rhombohedral SbAlF6 (R-3, rhombohedral); HSE06 hybrid DFT; elastic constant C33 55.04 GPa; elastic constant C44 33.36 GPa; Hill-averaged Poisson ratio 0.004; longitudinal sound velocity v_l (polycrystalline) 3.515 km/s; isotropic aggregate V_S 2.480 km/s; Debye temperature derived from elastic moduli 324.4 K
tetragonal Rb2K2OBr2 (I4/mmm, tetragonal); DFT (PBEsol); elastic constant C33 31.35 GPa; elastic constant C44 4.56 GPa; Hill-averaged Poisson ratio 0.284; longitudinal sound velocity v_l (polycrystalline) 2.977 km/s; isotropic aggregate V_S 1.636 km/s; Debye temperature derived from elastic moduli 170.0 K
tetragonal V4Nb3 (I4/mmm, tetragonal); DFT (PBEsol); elastic constant C33 265.0 GPa; elastic constant C44 7.40 GPa; Hill-averaged Poisson ratio 0.455; longitudinal sound velocity v_l (polycrystalline) 5.229 km/s; isotropic aggregate V_S 1.504 km/s; Debye temperature derived from elastic moduli 207.2 K
tetragonal NiIn4Cu2 (I4/mmm, tetragonal); DFT (PBEsol); elastic constant C33 122.0 GPa; elastic constant C44 47.51 GPa; Hill-averaged Poisson ratio 0.324; longitudinal sound velocity v_l (polycrystalline) 4.059 km/s; isotropic aggregate V_S 2.070 km/s; Debye temperature derived from elastic moduli 265.3 K
tetragonal SrPd2SiP (I4mm, tetragonal); HSE06 hybrid DFT; elastic constant C33 169.2 GPa; elastic constant C44 63.48 GPa; Hill-averaged Poisson ratio 0.313; longitudinal sound velocity v_l (polycrystalline) 5.080 km/s; isotropic aggregate V_S 2.650 km/s; Debye temperature derived from elastic moduli 337.7 K
Ca2Rh3P (R-3m); DFT (PBEsol); elastic constant C33 232.3 GPa; elastic constant C44 36.50 GPa; isotropically averaged Drude plasma energy 3.904 eV; bare in-plane plasma frequency ω_p,ab 3.531 eV; intraband plasma frequency ω_p (E ∥ c) 4.558 eV; orientation-averaged ρλ product 14.98 10⁻¹⁶ Ω m²
NbNi2Si2 (I4/mmm); DFT (PBEsol); elastic constant C33 333.1 GPa; elastic constant C44 91.03 GPa; Hill-averaged Poisson ratio 0.317; longitudinal sound velocity v_l (polycrystalline) 6.824 km/s; isotropic aggregate V_S 3.532 km/s; Debye temperature derived from elastic moduli 505.0 K
trigonal Lu2HfN3 (P-3m1, trigonal); DFT (PBEsol); elastic constant C33 425.9 GPa; elastic constant C44 181.5 GPa; Hill-averaged Poisson ratio 0.191; longitudinal sound velocity v_l (polycrystalline) 5.908 km/s; isotropic aggregate V_S 3.652 km/s; Debye temperature derived from elastic moduli 519.0 K
tetragonal MgGeN2 (I-42d, tetragonal); DFT (PBEsol); elastic constant C33 176.9 GPa; elastic constant C44 136.1 GPa; maximum zone-centre vibrational frequency of the computational cell 736.0 cm-1; Hill-averaged Poisson ratio 0.284; longitudinal sound velocity v_l (polycrystalline) 7.721 km/s; isotropic aggregate V_S 4.242 km/s
Ta2W3V4 (P-3m1); DFT (PBEsol); elastic constant C33 295.8 GPa; elastic constant C44 68.45 GPa; Hill-averaged Poisson ratio 0.389; longitudinal sound velocity v_l (polycrystalline) 4.752 km/s; isotropic aggregate V_S 2.023 km/s; Debye temperature derived from elastic moduli 277.1 K
tetragonal Li2HgSiSe4 (I-42m, tetragonal); DFT (PBEsol); elastic constant C33 43.90 GPa; elastic constant C44 13.86 GPa; Hill-averaged Poisson ratio 0.333; longitudinal sound velocity v_l (polycrystalline) 3.380 km/s; isotropic aggregate V_S 1.691 km/s; Debye temperature derived from elastic moduli 197.2 K
RuRh3Al4 (P4/mmm); HSE06 hybrid DFT; elastic constant C33 415.9 GPa; elastic constant C44 120.5 GPa; Hill-averaged Poisson ratio 0.253; longitudinal sound velocity v_l (polycrystalline) 6.910 km/s; isotropic aggregate V_S 3.974 km/s; Debye temperature derived from elastic moduli 557.6 K
trigonal ZrTiSnTe6 (P3m1, trigonal); rVV10; elastic constant C33 38.51 GPa; elastic constant C44 7.01 GPa; Hill-averaged Poisson ratio 0.324
tetragonal Y2La4Pd3Pt3 (I4/mmm, tetragonal); DFT (PBEsol); elastic constant C33 130.6 GPa; elastic constant C44 17.94 GPa; Hill-averaged Poisson ratio 0.397; longitudinal sound velocity v_l (polycrystalline) 3.465 km/s; isotropic aggregate V_S 1.430 km/s; Debye temperature derived from elastic moduli 170.7 K
Zr2VMn (R-3m); DFT (PBEsol); elastic constant C33 180.2 GPa; elastic constant C44 53.75 GPa; maximum zone-centre vibrational frequency of the computational cell 222.1 cm-1; largest atomic spin magnetic moment 1.874 μ_B; Hill-averaged Poisson ratio 0.359; longitudinal sound velocity v_l (polycrystalline) 5.123 km/s
trigonal RbScHgBr6 (P312, trigonal); DFT (PBEsol); elastic constant C33 10.64 GPa; elastic constant C44 4.74 GPa; Hill-averaged Poisson ratio 0.371; longitudinal sound velocity v_l (polycrystalline) 2.051 km/s; isotropic aggregate V_S 0.928 km/s; Debye temperature derived from elastic moduli 94.37 K
hexagonal LaCu2Ag3 (P6/mmm, hexagonal); DFT (PBEsol); elastic constant C33 144.5 GPa; elastic constant C44 32.61 GPa; isotropically averaged Drude plasma energy 4.822 eV; bare in-plane plasma frequency ω_p,ab 3.677 eV; intraband plasma frequency ω_p (E ∥ c) 6.536 eV; orientation-averaged ρλ product 11.83 10⁻¹⁶ Ω m²
tetragonal Sc6Ag4AlIn (I4/mmm, tetragonal); DFT (PBEsol); elastic constant C33 110.9 GPa; elastic constant C44 59.19 GPa; Hill-averaged Poisson ratio 0.314; longitudinal sound velocity v_l (polycrystalline) 4.805 km/s; isotropic aggregate V_S 2.505 km/s; Debye temperature derived from elastic moduli 308.9 K
tetragonal Ta4MoC4 (I4/m, tetragonal); DFT (PBEsol); elastic constant C33 723.3 GPa; elastic constant C44 157.2 GPa; Hill-averaged Poisson ratio 0.225; longitudinal sound velocity v_l (polycrystalline) 6.444 km/s; isotropic aggregate V_S 3.838 km/s; Debye temperature derived from elastic moduli 557.1 K
hexagonal YNbN2 (P63/mmc, hexagonal); HISS; elastic constant C33 583.4 GPa; elastic constant C44 187.3 GPa; Hill-averaged Poisson ratio 0.218; longitudinal sound velocity v_l (polycrystalline) 8.419 km/s; isotropic aggregate V_S 5.056 km/s; Debye temperature derived from elastic moduli 729.3 K
Ti2TaNbC4 (P4mm); DFT (PBEsol); elastic constant C33 642.0 GPa; elastic constant C44 186.6 GPa; Hill-averaged Poisson ratio 0.207; longitudinal sound velocity v_l (polycrystalline) 8.446 km/s; isotropic aggregate V_S 5.135 km/s; Debye temperature derived from elastic moduli 771.5 K
trigonal MgYIr2Ga2 (P-3m1, trigonal); DFT (PBEsol); elastic constant C33 131.0 GPa; elastic constant C44 62.34 GPa; Hill-averaged Poisson ratio 0.288; longitudinal sound velocity v_l (polycrystalline) 4.379 km/s; isotropic aggregate V_S 2.388 km/s; Debye temperature derived from elastic moduli 307.1 K
trigonal CsScCdCl6 (P312, trigonal); HSE06 hybrid DFT; elastic constant C33 16.01 GPa; elastic constant C44 5.41 GPa; Hill-averaged Poisson ratio 0.326; longitudinal sound velocity v_l (polycrystalline) 2.921 km/s; isotropic aggregate V_S 1.484 km/s; Debye temperature derived from elastic moduli 152.7 K
WAg2Cu (P4/mmm); DFT (PBEsol); elastic constant C33 207.2 GPa; elastic constant C44 83.98 GPa; Hill-averaged Poisson ratio 0.359; longitudinal sound velocity v_l (polycrystalline) 4.411 km/s; isotropic aggregate V_S 2.068 km/s; Debye temperature derived from elastic moduli 281.4 K
tetragonal SrLaGa4 (I-4m2, tetragonal); DFT (PBEsol); elastic constant C33 139.4 GPa; elastic constant C44 46.38 GPa; isotropically averaged Drude plasma energy 3.435 eV; bare in-plane plasma frequency ω_p,ab 3.571 eV; intraband plasma frequency ω_p (E ∥ c) 3.144 eV; orientation-averaged ρλ product 16.91 10⁻¹⁶ Ω m²
trigonal In4NP2Sb (P3m1, trigonal); HSE06 hybrid DFT; elastic constant C33 133.6 GPa; elastic constant C44 24.60 GPa; Hill-averaged Poisson ratio 0.316; calculated Vickers hardness (empirical relation) 4.183 GPa; longitudinal sound velocity v_l (polycrystalline) 4.346 km/s; isotropic aggregate V_S 2.253 km/s
tetragonal Cu3WAs2 (P-4m2, tetragonal); HSE06 hybrid DFT; elastic constant C33 262.4 GPa; elastic constant C44 24.83 GPa; Hill-averaged Poisson ratio 0.356; longitudinal sound velocity v_l (polycrystalline) 4.437 km/s; isotropic aggregate V_S 2.098 km/s; Debye temperature derived from elastic moduli 286.2 K
trigonal TaZr2S5Se (P3m1, trigonal); rVV10; elastic constant C33 45.14 GPa; elastic constant C44 7.39 GPa; Hill-averaged Poisson ratio 0.293
trigonal TaNi2P2 (P-3m1, trigonal); DFT (PBEsol); elastic constant C33 311.3 GPa; elastic constant C44 56.67 GPa; isotropically averaged Drude plasma energy 4.947 eV; bare in-plane plasma frequency ω_p,ab 4.656 eV; intraband plasma frequency ω_p (E ∥ c) 5.483 eV; orientation-averaged ρλ product 10.07 10⁻¹⁶ Ω m²
rhombohedral NbV2C2 (R-3m, rhombohedral); HSE06 hybrid DFT; elastic constant C33 472.8 GPa; elastic constant C44 110.1 GPa; Hill-averaged Poisson ratio 0.265; longitudinal sound velocity v_l (polycrystalline) 8.311 km/s; isotropic aggregate V_S 4.700 km/s; Debye temperature derived from elastic moduli 702.5 K
tetragonal LaMnSi3 (I4mm, tetragonal); HSE06 hybrid DFT; elastic constant C33 159.5 GPa; elastic constant C44 47.21 GPa; Hill-averaged Poisson ratio 0.265; longitudinal sound velocity v_l (polycrystalline) 5.875 km/s; isotropic aggregate V_S 3.324 km/s; Debye temperature derived from elastic moduli 425.6 K
trigonal Sr2TeCl2 (P-3m1, trigonal); DFT-LDA; elastic constant C33 63.23 GPa; elastic constant C44 28.52 GPa; Hill-averaged Poisson ratio 0.316; longitudinal sound velocity v_l (polycrystalline) 4.105 km/s; isotropic aggregate V_S 2.128 km/s; Debye temperature derived from elastic moduli 229.7 K